| Compound | Space group | System | Functional | Remark | Result |
|---|---|---|---|---|---|
| PtAl | P213, no. 198 | unsupported 2.93-nm-thick nanosheet with (100) faces, made, 24 atomic layers, both faces Al/Pt-terminated and cut 0.92 Å above the next Al/Pt layer | DFT (r2SCAN) | not checked against measurements | energy ΔE above the bulk crystalline phase (T = 0 K) 0.095 eV atom⁻¹; surface excess energy based on nominal area at 0 K 1.53 J/m² |
| aluminum (Al) | Fm-3m, no. 225 | unsupported 0.23-nm-thick nanosheet with (111) faces, made, 1 atomic layer | PBEsol on rescaled r2SCAN geometries | not checked against measurements | energy ΔE above the bulk crystalline phase (T = 0 K) 0.904 eV atom⁻¹; surface excess energy based on nominal area at 0 K 1.04 J/m² |
| CoSi2 | Fm-3m | free-standing 4.91 nm thick (111) film, 48 atomic layers, both faces Si-terminated and cut 0.77 Å above the next Co layer | RPBE on rescaled r2SCAN geometries | not checked against measurements | energy ΔE above the bulk crystalline phase (T = 0 K) 0.043 eV atom⁻¹; surface excess energy based on nominal area at 0 K 1.33 J/m² |
| titanium nitride (TiN) | Fm-3m, no. 225 | unsupported 1.2-nm-thick nanosheet with (110) faces, made, 8 atomic layers | DFT (r2SCAN) | not checked against measurements | energy ΔE above the bulk crystalline phase (T = 0 K) 0.293 eV atom⁻¹; surface excess energy based on nominal area at 0 K 2.97 J/m² |
| osmium (Os) | P63/mmc, no. 194 | unsupported 1.9-nm-thick nanosheet with (10-10) faces, made, 16 atomic layers, both faces Os-terminated and cut 0.79 Å above the next layer | RPBE on rescaled r2SCAN geometries | not checked against measurements | energy ΔE above the bulk crystalline phase (T = 0 K) 0.300 eV atom⁻¹; surface excess energy based on nominal area at 0 K 3.19 J/m² |
| molybdenum (Mo) | Im-3m, no. 229 | isolated [111] nanowire with a diameter of 0.47 nm, made, 3 atoms per repeat | DFT (r2SCAN) | not checked against measurements; the relaxation wasn't fully converged; magnetic here, unlike the bulk, perhaps spuriously | energy ΔE above the bulk crystalline phase (T = 0 K) 2.707 eV atom⁻¹; surface excess energy based on nominal area at 0 K 3.24 J/m² |
| Ta | Im-3m | free-standing 2.98 nm thick (100) film, 18 atomic layers | RPBE on rescaled r2SCAN geometries | not checked against measurements | energy ΔE above the bulk crystalline phase (T = 0 K) 0.179 eV atom⁻¹; surface excess energy based on nominal area at 0 K 2.32 J/m² |
| nickel monoaluminide (NiAl) | Pm-3m, no. 221 | unsupported 0.43-nm-thick nanosheet with (100) faces, made, 3 atomic layers, both faces Al-terminated | RPBE on rescaled r2SCAN geometries | not checked against measurements | energy per atom relative to the bulk crystal at 0 K (excess atoms referenced to Al metal) 0.431 eV atom⁻¹; surface energy per nominal area at 0 K (excess atoms referenced to Al metal) 1.22 J/m² |
| IrAl | Pm-3m, no. 221 | unsupported 0.43-nm-thick nanosheet with (111) faces, made, 5 atomic layers, both faces Al-terminated | PBEsol on rescaled r2SCAN geometries | not checked against measurements | energy per atom relative to the bulk crystal at 0 K (excess atoms referenced to Al metal) 0.691 eV atom⁻¹; surface energy per nominal area at 0 K (excess atoms referenced to Al metal) 1.79 J/m² |
| TaP | I41md | free-standing 1.71 nm thick (001) film, 12 atomic layers, unlike faces with the top one Ta-terminated | PBEsol on rescaled r2SCAN geometries | not checked against measurements | energy ΔE above the bulk crystalline phase (T = 0 K) 0.313 eV atom⁻¹; surface excess energy based on nominal area at 0 K 2.75 J/m² |
| ruthenium (Ru) | P63/mmc, no. 194 | isolated [10-10] nanowire with a diameter of 0.61 nm, made, 10 atoms per repeat | PBEsol on rescaled r2SCAN geometries | not checked against measurements | energy ΔE above the bulk crystalline phase (T = 0 K) 2.015 eV atom⁻¹; surface excess energy based on nominal area at 0 K 3.65 J/m² |
| platinum silicide (PtSi) | Pnma, no. 62 | unsupported 0.72-nm-thick nanosheet with (010) faces, made, 4 atomic layers | DFT (r2SCAN) | not checked against measurements | energy ΔE above the bulk crystalline phase (T = 0 K) 0.410 eV atom⁻¹; surface excess energy based on nominal area at 0 K 1.57 J/m² |
| Nb | Im-3m | free-standing 1.41 nm thick (110) film, 6 atomic layers | PBEsol on rescaled r2SCAN geometries | not checked against measurements | energy ΔE above the bulk crystalline phase (T = 0 K) 0.365 eV atom⁻¹; surface excess energy based on nominal area at 0 K 2.30 J/m² |
| scandium trialuminide (Al3Sc) | Pm-3m, no. 221 | isolated [110] nanowire with a diameter of 0.55 nm, made, 8 atoms per repeat, as Al6Sc2 | DFT (r2SCAN) | not checked against measurements | energy ΔE above the bulk crystalline phase (T = 0 K) 1.160 eV atom⁻¹; surface excess energy based on nominal area at 0 K 1.49 J/m² |
| tungsten disilicide (WSi2) | I4/mmm, no. 139 | unsupported 1.95-nm-thick nanosheet with (001) faces, made, 15 atomic layers, both faces Si-terminated and cut 1.29 Å above the next W layer | RPBE on rescaled r2SCAN geometries | not checked against measurements | energy ΔE above the bulk crystalline phase (T = 0 K) 0.207 eV atom⁻¹; surface excess energy based on nominal area at 0 K 2.36 J/m² |
| W | Im-3m | free-standing 1.11 nm thick (100) film, 7 atomic layers | PBEsol on rescaled r2SCAN geometries | not checked against measurements; the relaxation wasn't fully converged | energy ΔE above the bulk crystalline phase (T = 0 K) 0.773 eV atom⁻¹; surface excess energy based on nominal area at 0 K 4.35 J/m² |